Simulation summary

With rev-vdW-DF2//r2SCAN+rVV10, we obtain for the reaction O-H* + InMe3 → O-InMe2* + CH4 (first ligand exchange) on hydroxylated cubic bixbyite In2O3(111) with 3.4 bridging OH groups per nm² (1.78 nm² cell) (remark: not checked against measurements) a ΔE_ads before reaction (negative if bound) of -1.18 eV, a ΔE_rxn from the separated reactants to the separated products of -1.20 eV, an E(separated products, best site found) − E(separated reactants) of -1.93 eV, an E_rxn with the gaseous product still adsorbed, relative to the separated reactants of -1.41 eV and a ΔE_des of the gaseous product of 0.22 eV. Calculations on Sc in place of Ga paired with O in place of N at the 180° domain wall on (21-30) in wurtzite GaN (an IDB* with a kink every 2½ cells, whose step moves those kinks, charge +1, defect at (0.333, 0.667, 0) and (0.333, 0.667, -0.5) of the non-polar parent's cell, one defect per 87 Å² of wall) with r2SCAN on r2SCAN+rVV10 geometries (remark: not checked against measurements) yield an energy barrier for moving the defect-free domain wall over the same wall area of 1.135 eV. Calculations on Nb5Ni4P4 (#87) (r2SCAN structure) with LAK + Boltzmann transport with a constant mean free path (remark: the same calculation in r2SCAN missed its lab check; a component's sign depends on the scattering that is assumed) yield a low-field Hall coefficient R_0 for H ∥ a at T = 295 K of 1.81 ×10⁻¹⁰ m³/C, a normal Hall coefficient at 295 K in a weak magnetic field parallel to c (negative for n-type conduction) of 2.93 ×10⁻¹⁰ m³/C and an ordinary R_H at 295 K (low-field limit, directional average, negative if electron-like) of 2.18 ×10⁻¹⁰ m³/C. Calculations on Al on Si's site next to a vacancy of O in Si2N2O (Cmc21) (charge 0, spin 1/2, about C1 symmetry, nucleus: Si with 3 N at 1.71 Å, with the most spin) with PBEsol on HSE06 geometries (remark: this charge is never the stable one; the isotropic part lacks core polarization) yield a ²⁹Si isotropic hyperfine coupling constant of -344 MHz and an anisotropic ²⁹Si hyperfine constant b (A∥ = a + 2b) of -33.0 MHz. Calculations on the reaction 12 Mo(s) + chd(g) → 6 Mo2C(s) + 4 H2(g) (chd: 1,3-cyclohexadiene) with RPBE//rev-vdW-DF2 (remark: not checked against measurements) yield a ΔE_rxn (electronic) of -1.94 eV, a reaction Gibbs energy at 200 °C with all gaseous species at partial pressures of 1 bar of -4.47 eV, a reaction Gibbs energy at 300 °C with all gaseous species at partial pressures of 1 bar of -4.79 eV and a reaction Gibbs energy at 400 °C with all gaseous species at partial pressures of 1 bar of -5.13 eV. With ωB97M-V/SMD//B3LYP-D4, we obtain for Ge–Ge bond scission in GeH(SiH3)2-GeH3 (SiGe cluster model) by aqueous F⁻ (3 further explicit waters, etchant at 1 mol/L, direct path with no adduct) (remark: this method missed its lab check; the change with temperature is unreliable; ωB97M-V's barriers for Ge and SiGe are far above those from measured etch rates) a Gibbs free energy barrier at 80 °C (largest rise from the reactants or any preceding minimum) of 173.7 kJ/mol and a per-bond log10 TST rate (rate in s⁻¹) for 1 M etchant at T = 80 °C of -12.8. Calculations on an O atom (bonded to 1 In, 1 Ga and 2 Zn; 3.25 Å from the defect) at an O vacancy (charge 0; the missing O was bonded to 2 Ga and 2 Zn; nearest metals Ga at 1.5 Å, Zn at 1.8 Å, Zn at 1.9 Å, Ga at 2.4 Å and Zn at 3.5 Å) in amorphous InGaZnO4 quenched at 3 K/ps with DFT-r2SCAN (remark: not checked against measurements; a learned potential made the glass; with the core hole its sign may differ) yield an initial-state O 1s core-level shift (CLS) from the mean O binding energy in the defect-free film of 0.11 eV and an initial-state chemical shift of the O 1s XPS binding energy from the same atom's defect-free value of -0.05 eV. With r2SCAN on HSE06 geometries, we obtain for germanium replacing silicon next to nitrogen replacing oxygen in alpha-quartz silica (charge 0, spin 1/2, about C1 symmetry, nucleus: Ge with 3 O at 1.73 Å and 1 N at 1.80 Å, part of the defect, 1.8 Å from the atom with the most spin) an e²qQ/h of ⁷³Ge of 21.6 MHz and a Voronoi atomic spin population ρ of 0.000 electrons.